amorphous SiO₂ surface with 4.1 fluorine atoms per square nanometer, etch step (*O)2SiF2 + HF(g) + H2O(g) → (*O)SiF3 + *OH + H2O(g) (HF breaking the Si-O back bond, with H2O as the proton's relay), at the Si that starts bonded to F at 1.56, F at 1.58, O at 1.60 and O at 1.61 Å, whose 1.61 Å bond breaks, 1.45 nm² cell; RPBE//r2SCAN+rVV10 (remark: r2SCAN+rVV10 missed its lab check on barriers; one patch of a glass that a learned potential made; one site of one small amorphous model; the surface is metastable, as it has a lower form); E_act (adsorbed reactants → TS): 0.35 eV; TS energy relative to isolated reactants: 0.33 eV; activation energy of the reverse reaction starting from the adsorbed products: 0.62 eV
β-Ga₂O₃ (C2/m, #12), V_O–S_O complex, on the O site with 3 Ga neighbours at a mean 1.91 Å and the O site with 4 Ga neighbours at a mean 2.01 Å, net spin 1 μB at charge +3 and 0 μB at charge +2; r2SCAN (remark: one charge is never the lowest (negative U); the same atoms are lower as another defect; the pair isn't bound at some charges; one charge would lose its carrier to a band); mass-weighted displacement ΔQ between charge states +3 and +2: 2.43 amu^½ Å; maximum displacement of any atom between the q = +3 and q = +2 geometries: 0.25 angstrom
reaction Ni(EtCp)2(g) + 5 CH3CH(CH3)OH(g) → Ni(s) + 5 CH3C(CH3)O(g) + 7 C2H4(g); r2SCAN+rVV10//rev-vdW-DF2 (remark: this method missed its lab check, putting depositions too far uphill); electronic contribution to the reaction energy: 5.97 eV; Gibbs reaction energy at 200 °C, all gases at 1 bar each: 0.19 eV; Gibbs reaction energy at 300 °C, all gases at 1 bar each: -0.86 eV; Gibbs reaction energy at 400 °C, all gases at 1 bar each: -1.90 eV
parallel-plate capacitor of wurtzite-type AlN(0001) with both Pt(111) plates grounded, 8 cation planes thick, fcc Pt strained to fit the film, single domain, with 1/3 O added for each outermost cation at its top interface, polarized away from the top interface; RPBE on r2SCAN+rVV10 geometries (remark: the same calculation in HSE06 missed its lab check; an electrode reconstructed; an interface reacted); n-type Schottky barrier with polarisation pointing away from the interface: 2.89 eV; n-type SBH (polarization into the interface): 3.03 eV; p-type Schottky barrier with polarisation pointing away from the interface: 1.45 eV; hole barrier Φh at the interface with positive bound polarization charge: 1.32 eV
first intermediate in the aqueous cleavage of the Si-N bond of Si(NHSiH3)(NH2)2-NHSiH3 (a cluster model of silicon nitride) by two HF, 3 further explicit waters, etchant at 1 mol/L, its parts already together, associative path; at this point: adduct; ωB97M-V/SMD//B3LYP-D4; Wiberg bond index of the Si–N bond to the leaving group: 0.74; intrinsic atomic orbital (IAO) charge on the Si center: 1.76 e; leaving N atom charge (IAO): -1.16 e; WBI(Si–F, new bond): 0.43
zinc(II) oxide, potassium substitutional on zinc, charge 0, spin 1/2, about Cs symmetry, nucleus: Zn with 4 O at 1.96 to 1.99 Å, 3.34 Å from the atom with the most spin, mean of 2 alike; PBEsol on HSE06 geometries (remark: another electronic state than HSE06's; the isotropic part lacks core polarization); isotropic hyperfine coupling constant of ⁶⁷Zn: -2.25 MHz; Zn-67 anisotropic HFCC A_dip (A∥ = A_iso + 2A_dip): -0.30 MHz
CuBe (Pm-3m, #221), in shear on (110) along [1-11], other stresses relaxed; r2SCAN (remark: the structure may change to another form before the highest stress); d_min(Cu–Cu) at peak stress (neighbor pairs of the unstrained lattice): 2.45 angstrom; maximum Cu-Cu distance at maximum stress among pairs that are neighbors at zero strain: 3.19 angstrom; d_min(Be–Be) at peak stress (neighbor pairs of the unstrained lattice): 2.45 angstrom; maximum Be-Be distance at maximum stress among pairs that are neighbors at zero strain: 3.19 angstrom; min. Cu-Be distance at max. stress (neighbors defined at zero strain): 2.33 angstrom; length of the longest original Cu–Be bond at the stress maximum: 2.42 angstrom
aqueous Si–O bond cleavage by H2O, assisted by H₃PO₄, in the low-k organosilicate model cluster Si(CH₃)(OH)₂-OH, 3 further explicit waters, etchant at 1 mol/L, associative path; PBE0-D3(BJ)/SMD//B3LYP-D4 (remark: this method missed its lab check; the change with temperature is unreliable); log10 of the Eyring rate constant per bond (s⁻¹) at 80 °C and 1 M etchant: -0.6; log10 of the Eyring rate constant per bond (s⁻¹) at 160 °C and 1 M etchant: -0.1
reaction cyclo[CCHCHCHCH]* → CHCHCHCHC* on Si-terminated hexagonal MoSi2(10-11); optB88-vdW//rev-vdW-DF2 (remark: not checked against measurements); ΔEr (each adsorbed species calculated separately): -0.26 eV
surface reaction Al(CH₃)Cl₂_ads → Al(CH₃)Cl_ads + Cl_ads on RuAl(110), Al/Ru termination; harmonic transition-state theory on rev-vdW-DF2 (remark: this method missed its lab check on barriers); log10 of the forward rate coefficient in s⁻¹ at 200 °C: 11.4; log10 of the forward rate coefficient in s⁻¹ at 300 °C: 11.6; log10 of the forward rate coefficient in s⁻¹ at 400 °C: 11.7; log₁₀(k_−1/s⁻¹), reverse step, per site with θ = 1 for each reacting adsorbate, T = 300 °C: 10.9; log10 of the reactive sticking probability at 300 °C: 0.0
amorphous phase of In-Ga-Zn-O with 1:1:4 cation stoichiometry, Zn atom (bonded to 4 O; 2.33 Å from the defect) at an O vacancy with one H 3.6 Å away (charge -1; as H on metal; the missing O was bonded to 2 In and 2 Zn; the metals nearest to the vacant site are In at 1.8 Å, In at 2.1 Å, Zn at 2.3 Å, Zn at 2.4 Å and In at 3.5 Å); HSE06 on r2SCAN geometries (remark: such values missed their lab check; a learned potential made the glass; it may ionize in a larger cell; metals trap two of the electrons, and in HSE06 such forms are almost never as stable as charge +1); ⁶⁷Zn NQCC (C_Q): 49.8 MHz
H-terminated Ge(110) (one H per top Ge atom) with 1.5 H per nm² additionally adsorbed, 1.36 nm² cell; r2SCAN+rVV10 (remark: a rebuilt layer, which a real surface needn't reach; this method missed its lab check on level shifts); valence-band maximum (VBM) of the upper half-slab on the absolute vacuum scale: -4.50 eV; conduction band minimum of the slab's upper half relative to vacuum: -3.47 eV